{"formula": "hydroxylated (101) face of α-cristobalite SiO2 with 4.9 OH nm⁻² present as single silanols", "case": "band of the Si-O stretch of O bonded to Hf and Si (mixed with the Hf-O stretch of O bonded to Hf and Si; one mode per cell) at the reacting site after the step O-Hf(C5H5)2Cl* + H2O → O-Hf(C5H5)2(OH)* + HCl (earlier: HfCp2Cl2 binds at O-H and loses Cl as HCl), simulation cell of 1.6 nm²", "xc": "r²SCAN+rVV10", "remark": "the product may have lower forms", "mean length of the stretching bonds [Å]": 1.590, "Cartesian force constant between the bond's two atoms (along the bond) [eV/Å²]": 29.1, "share of the named motion in the band [%]": 66}